Calculated properties

Crystal; Space group; System; measured; Theory; Result
selenium oxydifluoride (SeOF2); Pca21; -; -; r²SCAN+D4; "ρ_calc 3.51 g/cc; ΔE vs. competing phases -41 meV per atom"
K5O; Pmmn; -; -; r²SCAN; "ρ_calc 1.11 g/cc; ΔE vs. competing phases 28 meV per atom; cohesive energy (E_coh) 1.74 eV per atom; DOS(EF) 0.46 per eV per atom"
MgNi2O4; Fd-3m; -; -; r²SCAN; "ρ_calc 4.95 g/cc; ΔE vs. competing phases 45 meV per atom; cohesive energy (E_coh) 4.79 eV per atom; DOS(EF) 0.53 per eV per atom"
Li11Pt2Au2; P4/mmm; -; -; r²SCAN; "ρ_calc 6.27 g/cc; ΔE vs. competing phases 43 meV per atom; cohesive energy (E_coh) 2.76 eV per atom; DOS(EF) 0.22 per eV per atom"
silver metasilicate (Ag2SiO3); Cmc21; -; Ag2SiO3 (orthorhombic, P212121): density = 6070 kg/m³, or 6.07 g/cm³; r²SCAN; "ρ_calc 6.02 g/cc; ΔE vs. competing phases 48 meV per atom"
TaAlB4; P6/mmm; -; -; r²SCAN+rVV10; "ρ_calc 7.92 g/cc; ΔE vs. competing phases 42 meV per atom; cohesive energy (E_coh) 6.61 eV per atom; DOS(EF) 0.11 per eV per atom"
ordered GaTa0.5Nb1.5O6; C2/m; -; -; r²SCAN; "ρ_calc 6.55 g/cc; ΔE vs. competing phases 28 meV per atom; cohesive energy (E_coh) 6.38 eV per atom"
VMnCo4Ge2; Amm2; no spin; -; r²SCAN; "ρ_calc 9.00 g/cc; cohesive energy (E_coh) 4.22 eV per atom; DOS(EF) 1.073 per eV per atom"
PoO2; P63/mmc; -; PoO2 (Fm-3m): density = 8.9 g/cm³; r²SCAN; "ρ_calc 4.37 g/cc; ΔE vs. competing phases 414 meV per atom; cohesive energy (E_coh) 3.26 eV per atom; DOS(EF) 0.01 per eV per atom"
V2CrMnSi; R3m; -; -; r²SCAN; "ρ_calc 6.36 g/cc; ΔE vs. competing phases -5 meV per atom; cohesive energy (E_coh) 4.53 eV per atom"
YSi3O; P-3m1; -; -; r²SCAN+rVV10; "ρ_calc 3.45 g/cc; cohesive energy (E_coh) 5.73 eV per atom"
CaGa2N2; P-6m2; -; -; r²SCAN; "ρ_calc 5.24 g/cc; ΔE vs. competing phases 42 meV per atom; cohesive energy (E_coh) 4.20 eV per atom"
Li3Rh; P63/mmc; -; -; r²SCAN; "ρ_calc 3.41 g/cc; ΔE vs. competing phases 200 meV per atom; cohesive energy (E_coh) 2.46 eV per atom; DOS(EF) 0.147 per eV per atom"
ReOsB4; P-6m2; -; -; r²SCAN; "ρ_calc 12.87 g/cc; ΔE vs. competing phases 7 meV per atom; cohesive energy (E_coh) 7.05 eV per atom; DOS(EF) 0.14 per eV per atom"
Sc2Cu2In; P4/mbm; -; -; r²SCAN; "ρ_calc 6.16 g/cc; ΔE vs. competing phases -36 meV per atom; cohesive energy (E_coh) 4.07 eV per atom; DOS(EF) 0.69 per eV per atom"
ordered In0.5Ga0.5N; I-42d; -; -; r²SCAN+rVV10; "ρ_calc 6.67 g/cc; ΔE vs. competing phases 31 meV per atom; cohesive energy (E_coh) 4.22 eV per atom"
CsSnBi; Cmc21; -; -; r²SCAN; "ρ_calc 5.78 g/cc; ΔE vs. competing phases 26 meV per atom; cohesive energy (E_coh) 2.43 eV per atom"
HfTi2TaN4; P-6m2; -; -; r²SCAN; "ρ_calc 10.24 g/cc; ΔE vs. competing phases 84 meV per atom; cohesive energy (E_coh) 7.06 eV per atom; DOS(EF) 0.33 per eV per atom"
LiCuO2; P63/m; -; -; r²SCAN+U; "ρ_calc 2.93 g/cc; ΔE vs. competing phases 79 meV per atom"
Na2Cd3Si3O10; C2/c; -; -; r²SCAN; "ρ_calc 4.50 g/cc; ΔE vs. competing phases -11 meV per atom; cohesive energy (E_coh) 4.98 eV per atom"
LiSc2CoC4; Immm; -; -; r²SCAN; "ρ_calc 4.01 g/cc; cohesive energy (E_coh) 5.87 eV per atom; DOS(EF) 0.242 per eV per atom"
Cs2WSe4; Pnma; -; -; r²SCAN+rVV10; "ρ_calc 5.03 g/cc; ΔE vs. competing phases -96 meV per atom; cohesive energy (E_coh) 4.01 eV per atom"
BeZn3Al4Sb4Te4; Pm; -; -; r²SCAN+rVV10; "ρ_calc 4.87 g/cc; ΔE vs. competing phases 15 meV per atom; cohesive energy (E_coh) 3.18 eV per atom"
LiMo2O6; R3; -; -; r²SCAN+rVV10; "ρ_calc 4.89 g/cc; ΔE vs. competing phases 38 meV per atom; cohesive energy (E_coh) 5.58 eV per atom; DOS(EF) 0.20 per eV per atom"